Calculated properties

crystal; space group; case; theory; remark; work function φ [eV]
Ga₂IrBa(11-20) surface; #166; film thickness 6.4 Å; vdW-DF3-opt1; -; 3.34
Hf3ZrIn3; P63/m; (0001) surface, 5.0 Å film; hybrid DFT (HSE06); -; 3.93
ScLa₂Mg₅(100) surface; #139; film thickness 10.0 Å; DFT (PBEsol); doubtful: the cells may differ in a second way, such as a distortion that only some of them made, so their differences needn't come from the stated change; 3.50
V3Mo3Si2; R32; (10-10) surface, 5.8 Å film; r2SCAN+D3(BJ); -; 4.15
AlAg₅(10-10) surface; #189; film thickness 8.6 Å; DFT (PBEsol); -; 4.42
RhLaPF(100) surface; #129; film thickness 7.8 Å; hybrid DFT (HSE06); -; 3.39
Sn₄CuAuNi₂(10-10) surface; #164; film thickness 3.5 Å; AM05; -; 4.18
Co3PtNi2; C2/m; (100) surface, 11.4 Å film; DFT (LDA); -; 4.38
211 MAX phase AlTa₂C(10-10) surface; -; film thickness 8.0 Å; hybrid DFT (HSE06); -; 4.28
Ni₃Pd(11-20) surface; #166; film thickness 6.4 Å; DFT (PBEsol); -; 4.69
LaAsP(010) surface; #14; film thickness 13.4 Å; DFT (PBEsol); doubtful; 3.46
MoTaS₃Te; #10; 2D sheet, 1-layer; MS0; doubtful; 4.96
InY₃Mg₂(110) surface; #123; film thickness 10.6 Å; DFT (PBEsol); -; 3.75
VNb₃Te₈; #166; 2D sheet, 3 ML; rVV10; not the ground state; 4.78
In₂AuPd; -; thin film exposing the (110) face, approximately 12 Å thick, with Ag on the outermost In sites; DFT (r2SCAN); -; 4.75
CuFe₂Zr₃; -; thin film exposing the (110) face, approximately 9 Å thick, with Ag on the outermost Cu sites; WC; -; 3.60